Calculated properties

r²SCAN+rVV10 gives C$_8$H$_{16}$CuN$_2$O$_5$ (space group Pmmn) a magnetization M of 0.00 μB/atom. r²SCAN predicts that Zn$_5$WTi$_6$ (space group Cmmm) has a magnetization M of 0.00 μB/atom. r²SCAN gives Pt$_5$NiMn$_2$ (space group Pbam) a magnetization M of 1.26 μB/atom. r²SCAN+rVV10 predicts that CdCeFrSe$_3$ (space group Cmcm) has a magnetization M of 0.00 μB/atom. r²SCAN predicts that La21Fe8C12Bi7 (space group Fm-3m) has a magnetization M of 0.00 μB/atom. r²SCAN predicts that IrY$_2$Si$_2$ (space group C2/m) has a magnetization M of 0.12 μB/atom. r²SCAN predicts that Ca$_{15}$Sr$_2$Ba$_2$ (space group R$\bar{3}$m) has a magnetization M of 0.04 μB/atom. r²SCAN+rVV10 gives Eu$_2$Sr$_2$P$_2$O (space group I4/mmm) a magnetization M of 2.00 μB/atom. r²SCAN+U+rVV10 gives MnTl$_2$Br$_3$F (space group Immm) a magnetization M of 0.00 μB/atom. r²SCAN+U gives TiZr$_2$NaF$_{11}$ (space group C2/m) a magnetization M of 0.13 μB/atom. r²SCAN+U predicts that Mn$_2$P$_4$O$_{13}$ (space group C222$_1$) has a magnetization M of 0.00 μB/atom. r²SCAN predicts that CoMnTi$_2$ (space group P4/mmm) has a magnetization M of 0.08 μB/atom. r²SCAN gives Fe$_2$MnV$_3$ (space group Cmmm) a magnetization M of 0.30 μB/atom. r²SCAN gives Sc$_4$CSb$_2$ (space group I4/mmm) a magnetization M of 0.17 μB/atom. r²SCAN predicts that Ir$_3$MgLa$_5$O$_{16}$ (space group P$\bar{1}$) has a magnetization M of 0.00 μB/atom. r²SCAN gives Ti4WCo5 (space group P4/mmm) a magnetization M of 0.61 μB/atom. r²SCAN predicts that Co$_2$Fe$_3$ (space group R$\bar{3}$m) has a magnetization M of 2.43 μB/atom. r²SCAN predicts that InSrBa (space group I4mm) has a magnetization M of 0.13 μB/atom. r²SCAN+U+rVV10 gives CrVO2Br2 (space group Pmm2) a magnetization M of 0.83 μB/atom. r²SCAN gives Rh$_5$CrTi$_2$ (space group Pbam) a magnetization M of 0.34 μB/atom. r²SCAN predicts that FeMnNbSi (space group F$\bar{4}$3m) has a magnetization M of 0.00 μB/atom. r²SCAN+U gives HgMnO3 (space group P-1) a magnetization M of 0.00 μB/atom. r²SCAN+U+rVV10 gives K3Mn2Br2Cl5 (space group I4/mmm) a magnetization M of 0.00 μB/atom. r²SCAN predicts that CoNiPt6 (space group P4/mmm) has a magnetization M of 0.58 μB/atom.